Task: estimate the HSE06 result for olivine-type CaYGaO4.
Answer: magnetic moment per atom 0.0 Bohr magnetons per atom

Task: estimate the the study of doping limits (r2SCAN+rVV10, against HSE06's band edges) result for Rb2PtSe2 [Immm].
Answer: E_pin(p-type) − E_VBM -1.69 eV and depth of the n-type pinning level below the bottom of the conduction band 0.10 eV

Q: What does r2SCAN give for Fe1 Pb2 Pd6 [I4/mmm, #139] (remark: the magnetic order is undecided)?
A: The magnetic moment per atom is 0.4 Bohr magnetons per atom.

Task: estimate the r2SCAN result for Co1 Ni2 Os1 Pt4 Rh1 [I4mm, #107].
Answer: bulk modulus B 255 GPa

Q: What does r2SCAN give for Rh3Cd2P [P4132]?
A: The atomic volume is 15 Å³ per atom.

In the lab, Ge1 Mg1 O3 (phase not stated) shows a formation enthalpy of -1208.3 kJ/mol, or -2.5046 eV/atom (298 K).
Task: estimate the r2SCAN result for Ge1 Mg1 O3 [R3c, #161].
Answer: heat of formation -2.3 eV/atom

Task: estimate the r2SCAN result for Ge3 Lu2 Sc1 Y2 [R-3m, #166].
Answer: shear modulus μ 62 GPa and modulus of elasticity in tension 147 GPa

Q: What does r2SCAN+rVV10 give for Ca3 Ge4 S7 [R3, #146]?
A: The magnetic moment per atom is 0.0 Bohr magnetons per atom.

Q: What does HSE06+D3 give for CuZnSeCl [Pmmn]?
A: The heat of formation is -0.7 eV/atom.

Task: estimate the HSE06 result for Al22 Ga1 Gd1 Ge6 O48 [P1, #1].
Answer: calculated bandgap energy 5.5 eV

Q: What does a learned potential, on slabs that it relaxed and DFT didn't give for F24 In3 Li3 Rh4 [R-3, #148]?
A: The Wulff-averaged surface energy from slabs optimized by a machine learning interatomic potential without DFT relaxation is 0.51 J/m^2, the area fraction of the dominant facet family in the Wulff shape (MLIP-relaxed slabs, no DFT relaxation) is 58 %, the equilibrium morphology flatness from MLFF-optimised slabs without DFT re-optimisation is 2.9, the Wulff shape elongation (MLIP-relaxed slabs, no DFT relaxation) is 1 and the sphericity Ψ of the Wulff construction from slabs optimized with a machine-learned interatomic potential and not with DFT is 0.73.

Q: What does r2SCAN give for Zn24Se6S17 [I-4m2]?
A: The atomic volume is 21 Å³ per atom.

Q: What does PBEsol give for a (010)-oriented C4 Th3 U1 surface [Cmmm, #65]?
A: The surface energy is 1.0 J/m^2.

Task: estimate the r2SCAN result for C2 Hf8 N8 Sr1 [P2/c, #13].
Answer: heat of formation -1.7 eV/atom

Task: estimate the r2SCAN result for a (100)-oriented Co5 Fe1 Ge2 surface [P4/mmm, #123].
Answer: adsorption energy of the undissociated H2O molecule with the r²SCAN meta-GGA -0.47 eV

Task: estimate the r2SCAN result for Al1 Mn1 [I41/amd, #141].
Answer: magnetic moment per atom 1.5 Bohr magnetons per atom